Computed values

Fe:Hf0.5Zr0.5O2 in the antipolar Pbca phase, 12.5 cation% Fe, with compensating V_O on 3.12% of O sites, stress-free, one quasi-random Hf14Zr14Fe4O62 cell; r2SCAN+rVV10; average effective coordination number of Fe 5.4; mean bond length at Fe sites 2.036 Å; average effective coordination number of Hf 6.6; mean bond length at Hf sites 2.118 Å; average effective coordination number of Zr 6.7; mean bond length at Zr sites 2.144 Å
polar orthorhombic (Pca21) Hf0.5Zr0.5O2 with Si on 3.12% of the cation sites, stress-free, one quasi-random Zr16Hf15SiO64 cell, single domain, axis 1 the long one and 3 along the polarization as counted from fluorite; r²SCAN (remark: not checked against measurements); piezoelectric constant e33 -1.14 C/m²; piezoelectric constant e31 -1.83 C/m²; piezoelectric constant e32 -1.60 C/m²; piezoelectric constant e15 -0.24 C/m²; piezoelectric constant e24 0.73 C/m²
gas-phase reaction MoO2Br2 + SiH3OH → MoO2(OSiH3)Br + HBr, second reactant: a molecular model of a lone silanol, in its smallest model; surface modeled: silica; CCSD(T)//ωB97X-D3(BJ) (remark: not checked against measurements; its basis overbinds saddles with such heavy atoms, so the barrier is probably too low); ΔH‡ (298 K, singlet path, vs. separated reactants) 34.8 kJ/mol
non-crystalline In–Ga–Zn oxide with [In]:[Ga]:[Zn] = 1:2:1, O atom (bonded to 2 In and 1 Ga; 2.73 Å from the defect) at interstitial H (charge -1; as H on metal; nearest metals In at 1.8 Å, In at 2.6 Å, In at 3.2 Å, In at 3.4 Å and Ga at 3.4 Å); HSE06 on r2SCAN geometries (remark: such values missed their lab check; a learned potential made the glass; usually not the lowest form at this charge); ¹⁷O C_Q 4.98 MHz
amorphous Si3N4 film surface with NH2 and NH site densities of 4.3 and 4.3 nm⁻², respectively, reaction [C11H19O2]* + Hf(NMe2)4 → NMe2* + [C11H19O2]Hf(NMe2)3 (Hf(NMe2)4 = tetrakis(dimethylamido)hafnium) at a full inhibitor layer of 2,2,6,6-tetramethyl-3,5-heptanedione (enol) (bound by Hthd + NH2* → C11H19O2* + NH3; 1.7 per nm²), 1.16 nm² cell; r2SCAN+rVV10 (remark: not checked against measurements; from a constrained structure, not a true saddle; its edge-sharing tetrahedra may be unusually reactive; one patch of a glass that a learned potential made; the slab has a lower form); transition-state energy relative to the separated reactants 6.31 eV; transition-state energy relative to the adsorbed state 7.00 eV
the aqueous oxidation of the Si-Si bond of SiH-Si at a corner of a ten-atom cage cut from silicon and capped with H, as on a (111) face (a cluster model of silicon) by HO2⁻, 3 further explicit waters, etchant at 1 mol/L, multistep oxidation; PBE0-D3(BJ)/SMD//B3LYP-D4 (remark: this method missed its lab check); Gibbs free energy of the reactant complex relative to the separated reactants at 25 °C 36.3 kJ/mol; activation free energy from the separated reactants to the first transition state (Si–O bond formation) at 25 °C 37.4 kJ/mol; ΔG(INT) vs. separated reactants (bond intact, 25 °C) 17.3 kJ/mol; Gibbs free energy of TS2 (Si–O bond formation, Si–Si and O–O bond cleavage) relative to the separated reactants at 25 °C 40.5 kJ/mol; Gibbs free energy of the product complex relative to the separated reactants at 25 °C -438.1 kJ/mol
SiCl2⁺ formation via neutral loss of SiCl3 from Si(SiCl3)Cl2⁺ in the gas phase; ωB97M-V//ωB97X-D3(BJ) (remark: not checked against measurements); ΔE_diss(0 K) 3.59 eV
Zr5Sn3P in P63/mcm, r2SCAN structure; PBEsol + Boltzmann transport with a constant mean free path (remark: not checked against measurements); transverse orbital magnetoresistance ratio averaged over three axes for field times mean free path of 100 T nm 4.8 %; transverse orbital magnetoresistance ratio averaged over three axes for field times mean free path of 1000 T nm 94 %; three-axis-averaged longitudinal orbital magnetoresistance at Bλ = 100 T·nm 2.4 %; three-axis-averaged longitudinal orbital magnetoresistance at Bλ = 1000 T·nm 32 %